DFT results

Compound, Case, Functional, Remark, Electric quadrupole coupling constant C_Q of the ²H nucleus [MHz], ηQ
am-InGaZnO4, "H atom (neighbours Ga at 1.62 Å (which has 5 O), In at 1.81 Å (4 O); nearest O at 2.25 and 2.32 Å) at an O vacancy holding one H (charge -1; as H on metal; the missing O was bonded to 3 In and 1 Ga; nearest metals In at 1.6 Å, In at 1.8 Å, In at 2.2 Å, Zn at 3.5 Å and Ga at 3.6 Å)", LAK on r²SCAN geometries, "such values missed their lab check, which had only other elements; a learned potential made the glass; metals trap two of the electrons, and in HSE06 such forms are almost never as stable as charge +1", 0.105, 0.15